DFT results

Q: What does r²SCAN+rVV10 give for RbCuCdI6 in P2?
A: The magnetization M is 0.00 μB per atom.

Q: What does r²SCAN give for B3 lithium chloride?
A: The TD-DFT optical penetration depth δp at λ = 30.4 nm is 480.3 nm, the TD-DFT optical penetration depth δp at λ = 58.4 nm is 16.4 nm, the TD-DFT reflectivity R at λ = 30.4 nm is 0.18 %, the TD-DFT reflectivity R at λ = 58.4 nm is 5.3 % and the ratio of the absorption depth at 30.4 nm to that at 58.4 nm is 29.2.

Task: estimate the r²SCAN result for VMo2Re in F-43m.
Answer: crystal density 12.08 g/cm3, energy above the convex hull of competing phases 34 meV/atom, cohesive energy 6.05 eV per atom and density of states at the Fermi level 0.49 per eV per atom

Task: estimate the HSE06 with spin-orbit coupling result for Rb2Po2O5 in Imm2.
Answer: HSE06 Rashba coefficient αR at the VBM 2.66 eV Å, overall proportion of CBM spin polarization along one axis from HSE06 84 %, Eg^dir − Eg (HSE06+SOC) 0.04 eV, HSE06 overall share of valence-band-edge spins along a single axis 57 % and valley splitting at the valence band maximum (HSE06) 0.000 meV